First-principles data

Crystal; Case; Method; Remark; ε_∞,aa; High-frequency dielectric constant along b; High-frequency dielectric constant along c
Ruddlesden-Popper-type Sr5Ti4O13; (001) film at +1% biaxial strain, space group Cmc21, the ideal Ruddlesden-Popper cell's axes a ≤ b; LDA; "the same calculation in PBEsol on the r2SCAN+rVV10 structure missed its lab check; its symmetry isn't settled"; 5.83; 5.83; 5.69
rutile TiO2 with 1 Al for Ti and 1 interstitial H in 8 formula units; lowest arrangement found, (101) film clamped to the lattice of IrO2, space group P1, the ideal rutile cell's axes; PBEsol on r2SCAN+rVV10 geometries; "this method missed its lab check; for one orientation of the dopants"; 6.69; 6.40; 7.54
(P, N) co-doped rutile TiO2 with 2 P replacing Ti and 2 N replacing O in 8 formula units; energetically most favorable arrangement found, stress-free (C2), referred to the ideal rutile cell with a ≤ b; LDA; "the same calculation in PBEsol on the r2SCAN+rVV10 structure missed its lab check; the rutile cell is partly reconstructed"; 5.96; 5.96; 7.63
(Sc + Sb)-doped rutile TiO2 (8-f.u. cell, Ti sites substituted with 4 Sc and 4 Sb); lowest arrangement found, stress-free, space group Cmmm, the ideal rutile cell's axes a ≤ b; GGA-PBEsol; the same calculation in PBEsol on the r2SCAN+rVV10 structure missed its lab check; 4.43; 4.43; 4.97